Task: estimate the r2SCAN+rVV10 shifted to the HSE06 gap result for Cs$_{2}$ReBr$_{5}$Cl (space group I4mm, tetragonal).
Answer: refractive index at 589 nm (across c) 2.04 and refractive index at 589 nm (along c) 1.99

Q: What does r2SCAN+rVV10 shifted to the HSE06 gap give for C$_{11}$H$_{23}$FeN$_{2}$SSi$_{2}$ (space group P$\bar{1}$, triclinic)?
A: The refractive index at 589 nm (at 42° from c) is 1.73, the refractive index at 589 nm (at 5° from b) is 1.75 and the refractive index at 589 nm (at 51° from c) is 1.89.

Task: estimate the r2SCAN+U+rVV10 shifted to the HSE06 gap result for RbAgCoCl6 (space group C2).
Answer: refractive index at 589 nm (at 23° from c) 2.24, refractive index at 589 nm (at 23° from a) 2.97 and refractive index at 589 nm (along b) 3.35

Q: What does r2SCAN+rVV10 shifted to the HSE06 gap give for C$_{10}$H$_{8}$N$_{2}$O$_{8}$ (space group P2$_{1}$/c, monoclinic)?
A: The refractive index at 589 nm (at 43° from c) is 1.50, the refractive index at 589 nm (along b) is 2.09 and the refractive index at 589 nm (at 24° from a) is 2.10.

Task: estimate the r2SCAN+rVV10 shifted to the HSE06 gap result for SrAl$_{2}$Te$_{2}$Se$_{2}$ (space group Cccm, orthorhombic).
Answer: refractive index at 589 nm (along a) 2.67, refractive index at 589 nm (along b) 2.60 and refractive index at 589 nm (along c) 2.40

Task: estimate the r2SCAN shifted to the HSE06 gap result for La(SeO$_{3}$)F (space group P2$_{1}$/c, monoclinic).
Answer: refractive index at 589 nm (at 27° from c) 1.76, refractive index at 589 nm (along b) 1.86 and refractive index at 589 nm (at 15° from a) 1.93

Q: What does r2SCAN+rVV10 shifted to the HSE06 gap give for PuCl3 (space group R-3)?
A: The refractive index at 589 nm (across c) is 1.78 and the refractive index at 589 nm (along c) is 1.69.

Q: What does r2SCAN shifted to the HSE06 gap give for LiZnAcF$_{6}$ (space group P312, trigonal)?
A: The refractive index at 589 nm (across c) is 1.49 and the refractive index at 589 nm (along c) is 1.50.

Task: estimate the r2SCAN+U shifted to the HSE06 gap result for Ca$_{2}$CrF$_{8}$ (space group P$\bar{1}$, triclinic).
Answer: refractive index at 589 nm (at 43° from c) 1.51, refractive index at 589 nm (at 47° from b) 1.59 and refractive index at 589 nm (at 36° from a) 1.66

Q: What does r2SCAN+rVV10 shifted to the HSE06 gap give for FrK3H4 (space group I4/mmm)?
A: The refractive index at 589 nm (across c) is 1.72 and the refractive index at 589 nm (along c) is 1.70.

Q: What does r2SCAN+U+rVV10 shifted to the HSE06 gap give for W$_{2}$OF$_{8}$ (space group P1, triclinic)?
A: The refractive index at 589 nm (at 33° from b) is 1.71, the refractive index at 589 nm (at 35° from a) is 1.81 and the refractive index at 589 nm (at 21° from c) is 2.39.

Q: What does r2SCAN shifted to the HSE06 gap give for Cu2TiS3 (space group Cmc21)?
A: The refractive index at 589 nm (along a) is 5.48, the refractive index at 589 nm (along b) is 5.00 and the refractive index at 589 nm (along c) is 4.78.

Task: estimate the r2SCAN+U shifted to the HSE06 gap result for Ra$_{2}$YUO$_{6}$ (space group I4/m, tetragonal).
Answer: refractive index at 589 nm (across c) 2.02 and refractive index at 589 nm (along c) 2.03

Task: estimate the r2SCAN+rVV10 shifted to the HSE06 gap result for ScH2Br3 (space group P63/mmc).
Answer: refractive index at 589 nm (across c) 1.84 and refractive index at 589 nm (along c) 1.97

Task: estimate the r2SCAN+rVV10 shifted to the HSE06 gap result for tellurium dioxide (space group C2/c, monoclinic).
Answer: refractive index at 589 nm (along b) 1.99, refractive index at 589 nm (at 22° from a) 2.21 and refractive index at 589 nm (at 33° from c) 2.35
In experiments on TeO2 (paratellurite, P41212), the refractive index is 2.4315 (single crystal, at 404.7 nm, in the basal plane).

Q: What does r2SCAN+rVV10 shifted to the HSE06 gap give for C$_{10}$H$_{10}$Cd$_{2}$N$_{4}$O$_{10}$ (space group P2$_{1}$/c, monoclinic)?
A: The refractive index at 589 nm (along b) is 1.61, the refractive index at 589 nm (at 16° from a) is 1.78 and the refractive index at 589 nm (at 22° from c) is 1.88.

Task: estimate the r2SCAN+U shifted to the HSE06 gap result for MgTi$_{2}$O$_{4}$ (space group P1, triclinic).
Answer: refractive index at 589 nm (at 15° from c) 2.43, refractive index at 589 nm (nearly perpendicular to the ac plane) 2.47 and refractive index at 589 nm (at 15° from a) 2.56

Task: estimate the r2SCAN+rVV10 shifted to the HSE06 gap result for BiInSe$_{3}$ (space group Pnma, orthorhombic).
Answer: refractive index at 589 nm (along a) 4.15, refractive index at 589 nm (along b) 4.22 and refractive index at 589 nm (along c) 4.36

Task: estimate the r2SCAN+rVV10 shifted to the HSE06 gap result for lead chloride iodide (space group Pnma, orthorhombic).
Answer: refractive index at 589 nm (along a) 2.73, refractive index at 589 nm (along b) 2.80 and refractive index at 589 nm (along c) 2.68

Q: What does r2SCAN+rVV10 shifted to the HSE06 gap give for IrAsS$_{4}$ (space group C2/m, monoclinic)?
A: The refractive index at 589 nm (nearly perpendicular to the bc plane) is 3.36, the refractive index at 589 nm (along b) is 4.49 and the refractive index at 589 nm (at 7° from c) is 4.88.

Q: What does r2SCAN shifted to the HSE06 gap give for InGaN$_{2}$ (space group Pmc2$_{1}$, orthorhombic)?
A: The refractive index at 589 nm (along a) is 2.55, the refractive index at 589 nm (along b) is 2.64 and the refractive index at 589 nm (along c) is 2.66.

Q: What does r2SCAN shifted to the HSE06 gap give for Cs2Al2Si3O10 (space group Fdd2)?
A: The refractive index at 589 nm (along a) is 1.55, the refractive index at 589 nm (along b) is 1.56 and the refractive index at 589 nm (along c) is 1.56.

Q: What does r2SCAN+rVV10 shifted to the HSE06 gap give for C$_{7}$H$_{5}$BrO$_{2}$ (space group C2/c, monoclinic)?
A: The refractive index at 589 nm (along b) is 1.68, the refractive index at 589 nm (perpendicular to the ab plane) is 1.89 and the refractive index at 589 nm (along a) is 2.09.

Q: What does r2SCAN shifted to the HSE06 gap+SOC give for Na2AgBi (space group Cmcm)?
A: The refractive index at 589 nm (along a) is 3.31, the refractive index at 589 nm (along b) is 4.37 and the refractive index at 589 nm (along c) is 3.36.

Task: estimate the r2SCAN+rVV10 shifted to the HSE06 gap result for Na$_{3}$LiTh$_{2}$Te$_{6}$ (space group C2/m, monoclinic).
Answer: refractive index at 589 nm (perpendicular to the ab plane) 2.82, refractive index at 589 nm (along b) 3.06 and refractive index at 589 nm (along a) 3.06

Q: What does r2SCAN shifted to the HSE06 gap give for K$_{3}$BS$_{3}$O$_{12}$ (space group Ibca, orthorhombic)?
A: The refractive index at 589 nm (along a) is 1.53, the refractive index at 589 nm (along b) is 1.53 and the refractive index at 589 nm (along c) is 1.52.

Q: What does r2SCAN shifted to the HSE06 gap give for GdBi$_{2}$O$_{4}$Br (space group P4/mmm, tetragonal)?
A: The refractive index at 589 nm (across c) is 2.37 and the refractive index at 589 nm (along c) is 2.26.

Q: What does r2SCAN shifted to the HSE06 gap give for AgPdInO$_{4}$ (space group Imma, orthorhombic)?
A: The refractive index at 589 nm (along a) is 3.43, the refractive index at 589 nm (along b) is 3.88 and the refractive index at 589 nm (along c) is 3.52.

Q: What does r2SCAN+rVV10 shifted to the HSE06 gap give for silicon phosphide (space group C2/m, monoclinic)?
A: The refractive index at 589 nm (at 26° from a) is 3.17, the refractive index at 589 nm (at 43° from c) is 3.33 and the refractive index at 589 nm (along b) is 3.42.

Task: estimate the r2SCAN+U shifted to the HSE06 gap result for CrO(PO$_{4}$) (space group Pnma, orthorhombic).
Answer: refractive index at 589 nm (along a) 2.12, refractive index at 589 nm (along b) 2.05 and refractive index at 589 nm (along c) 1.97

Task: estimate the r2SCAN shifted to the HSE06 gap+SOC result for YPaN$_{2}$Te (space group I4mm, tetragonal).
Answer: refractive index at 589 nm (across c) 3.81 and refractive index at 589 nm (along c) 3.33

Task: estimate the r2SCAN shifted to the HSE06 gap result for LaBiO2S (space group P3m1).
Answer: refractive index at 589 nm (across c) 2.64 and refractive index at 589 nm (along c) 2.68